With r2SCAN+rVV10, we obtain for a surface Ga atom (bonded to 3 O, and to N of the adsorbate; 1.1 Å below the adsorbate-free surface's top heavy atom) beside reacted SiH3(NiPr2) (split into C6H16NSi (on Ga and O) and H (on Zn)) on clean amorphous InGaZnO4 surface (0.86 nm⁻² coverage) (remark: one small patch, and a learned potential made the glass; other products may be lower) a Ga-O bond length (min) of 1.79 Å, a longest Ga–O bond of 1.89 Å and a gallium–nitrogen bond distance to the adsorbate of 2.03 Å.